gamma-Ca₂SiO₄; DFT (r2SCAN); computed minimum vertical gap between the valence and conduction bands 4.94 eV
PtGeO4 (Cmmm); hybrid DFT (HSE06); computed minimum vertical gap between the valence and conduction bands 1.25 eV
NaSiO(OH)₃ (R3̄, #148); hybrid DFT (HSE06); computed minimum vertical gap between the valence and conduction bands 7.27 eV
TeSe₂ (C2, #5); hybrid DFT (HSE06); computed minimum vertical gap between the valence and conduction bands 1.25 eV
KNa₂BiO₄ (C2/m, #12); hybrid DFT (HSE06); computed minimum vertical gap between the valence and conduction bands 2.51 eV; computed energy gap including spin-orbit interaction 2.51 eV
AgCu₂TaSe₄ (P4̄2m, #111); DFT (r2SCAN); computed minimum vertical gap between the valence and conduction bands 2.25 eV
CaTe₂O₅ (Pbcn, #60); hybrid DFT (HSE06); computed minimum vertical gap between the valence and conduction bands 3.90 eV
NbXeF₇ (P2₁/c, #14); hybrid DFT (HSE06); computed minimum vertical gap between the valence and conduction bands 5.24 eV
Ce₃ThO₈ (Pm3̄m, #221); hybrid DFT (HSE06); computed minimum vertical gap between the valence and conduction bands 3.38 eV
alpha-LaS₂; hybrid DFT (HSE06); computed minimum vertical gap between the valence and conduction bands 1.78 eV; computed energy gap including spin-orbit interaction 1.26 eV
Ca₂HfO₄ (Pbca, #61); hybrid DFT (HSE06); computed minimum vertical gap between the valence and conduction bands 6.16 eV
ZnSiS₃ (C2/m, #12); hybrid DFT (HSE06); computed minimum vertical gap between the valence and conduction bands 3.84 eV; mass density 2.66 g/cc; energy above the convex hull of competing phases 69 meV/atom